First-principles data

When Co on the Zr site in ordered Hf0.5Zr0.5O2 (Cmmm) is calculated with HSE (remark: a further charge may be stable; this method missed its lab check), the most positive stable charge state is 3 e and the minimum stable charge state is -2 e.
We ran DD-RSH-CAM on Hf on Mo's site in 2H-MoTe2 (P63/mmc) and found that its most positive stable charge state is 0.00 e and its minimum stable charge state is -2 e.
We ran r2SCAN+rVV10 with HSE06 band edges on S on the N site in h-boron nitride (remark: this method missed its lab check) and found that its most positive stable charge state is 1 e and its minimum stable charge state is -1 e.
When Sn on the C site in 4H-silicon carbide (P6_3mc) (2b site, CN = 4 (Si), d_avg = 1.88 Å) is calculated with r2SCAN with HSE06 band edges (remark: a charge may not be stable), the most positive stable charge state is 3 e.
When H at an interstitial site in trigonal tellurium is calculated with HSE (remark: this method missed its lab check), the most positive stable charge state is 1 e and the minimum stable charge state is -1 e.
When La on the Li site in rhombohedral lithium niobate (R3c) is calculated with r2SCAN with HSE06 band edges (remark: the carriers may be the host's own; a charge may not be stable; a further charge may be stable), the most positive stable charge state is 3 e.
We ran r2SCAN with HSE06 band edges on Mo at an interstitial site in boron carbide (Cm) (remark: a lower state may be missing) and found that its most positive stable charge state is 2 e and its minimum stable charge state is -2 e.
When P on the Sc site in cubic scandia (lattice site of multiplicity 8 and Wyckoff letter a, bonded to 6 O, bond lengths averaging 2.12 Å) is calculated with r2SCAN with HSE06 band edges (remark: a further charge may be stable), the most positive stable charge state is 2 e and the minimum stable charge state is 0.00 e.
We ran HSE on Au on the Si site in alpha-silicon nitride (at the 6c position, 4 × N at ⟨d⟩ = 1.74 Å) (remark: the carriers may be the host's own; a charge may not be stable) and found that its most positive stable charge state is 3 e.
We ran DD-RSH-CAM on H on the F site in calcium fluoride (Fm-3m) and found that its most positive stable charge state is 2 e and its minimum stable charge state is -2 e.
We ran DD-RSH-CAM on Si on the Ga site in gallium nitride (remark: a further charge may be stable; this method missed its lab check) and found that its most positive stable charge state is 1 e and its minimum stable charge state is 0.00 e.
We ran HSE on Ru at an interstitial site in B-tantala (C2/c) (remark: a lower state may be missing; a further charge may be stable; a charge may not be stable; the carriers may be the host's own; this method missed its lab check) and found that its most positive stable charge state is 6 e.
When C on Al's site in alpha-AlF3 (R-3c) is calculated with HSE (remark: this method missed its lab check), the most positive stable charge state is 1 e and the minimum stable charge state is -3 e.
We ran HSE on Mo on In's site in wurtzite InN (P63mc) (remark: a further charge may be stable; this method missed its lab check) and found that its most positive stable charge state is 3 e and its minimum stable charge state is 0.00 e.
We ran DD-RSH-CAM on S on the N site in ordered Sc0.125Al0.875N (Cm) (chemically ordered alloy, 2a site, 4 Al neighbors, mean bond length 1.94 Å) (remark: a lower state may be missing; a further charge may be stable; this method missed its lab check) and found that its most positive stable charge state is 1 e and its minimum stable charge state is 0.00 e.
When As on the Zn site in zinc selenide is calculated with DD-RSH-CAM (remark: a charge may not be stable), the most positive stable charge state is 3 e.
When Re on the W site in 2H-tungsten disulfide is calculated with DD-RSH-CAM, the most positive stable charge state is 1 e and the minimum stable charge state is -1 e.
We ran r2SCAN with HSE06 band edges on In on Y's site in cubic Y2O3 (Ia-3) (on the 8a site with 6 O neighbours at a mean 2.28 Å) and found that its most positive stable charge state is 0.00 e and its minimum stable charge state is -2 e.
When Er on the Mg site in magnesium oxide is calculated with r2SCAN with HSE06 band edges (remark: a further charge may be stable; this method missed its lab check), the most positive stable charge state is 1 e and the minimum stable charge state is 0.00 e.
We ran r2SCAN with HSE06 band edges on C on the Pb site in tetragonal PTO (P4mm) (remark: a charge may not be stable; a further charge may be stable) and found that its most positive stable charge state is 2 e and its minimum stable charge state is -2 e.
We ran r2SCAN with HSE06 band edges on B on the Hf site in monoclinic hafnia (remark: this method missed its lab check) and found that its most positive stable charge state is 3 e and its minimum stable charge state is -1 e.
When Mg at an interstitial site in tetragonal zirconium dioxide is calculated with r2SCAN with HSE06 band edges (remark: a lower state may be missing; a further charge may be stable), the most positive stable charge state is 2 e and the minimum stable charge state is 0.00 e.
When As at an interstitial site in rhombohedral antimony(III) telluride (R-3m) is calculated with r2SCAN+rVV10 with HSE06 band edges (remark: a further charge may be stable; a lower state may be missing; this method missed its lab check), the most positive stable charge state is 0.00 e and the minimum stable charge state is -1 e.
When Ge on S's site in 2H-MoS2 (P63/mmc) is calculated with HSE, the most positive stable charge state is 0.00 e and the minimum stable charge state is -2 e.
When Mo at an interstitial site in hexagonal cadmium sulphide is calculated with HSE (remark: a lower state may be missing; a further charge may be stable; this method missed its lab check), the most positive stable charge state is 3 e and the minimum stable charge state is 0.00 e.
We ran HSE on Ru at an interstitial site in zircon-type hafnium silicate (remark: a lower state may be missing; this method missed its lab check) and found that its most positive stable charge state is 4 e.
When B on Cd's site in wurtzite CdSe (P63mc) is calculated with r2SCAN+rVV10 with HSE06 band edges (remark: this method missed its lab check), the most positive stable charge state is 1 e and the minimum stable charge state is 0.00 e.
When S_Sn in free-standing puckered monolayer SnS is calculated with HSE, the maximum stable charge state is 2 e and the lowest stable charge state is -2 e.
We ran DD-RSH-CAM on Sb on the Ge site in cristobalite-like germanium diselenide (I-42d) (remark: this method missed its lab check) and found that its most positive stable charge state is 1 e and its minimum stable charge state is -1 e.
We ran DD-RSH-CAM on Re on the Ge site in ordered Ge0.25Si0.75 (P-4m2) (alloy with an ordered atomic arrangement) (remark: this method missed its lab check) and found that its most positive stable charge state is 0.00 e and its minimum stable charge state is -1 e.
When Na on In's site in ZnInGaO4 (R3m) is calculated with DD-RSH-CAM (remark: a further charge may be stable), the most positive stable charge state is 0.00 e and the minimum stable charge state is -2 e.
We ran DD-RSH-CAM on Cl on the O site in beta-gallium(III) oxide (C2/m) (4i Wyckoff site, 3 Ga neighbours, mean distance 1.91 Å) (remark: a further charge may be stable; this method missed its lab check) and found that its most positive stable charge state is 1 e and its minimum stable charge state is 0.00 e.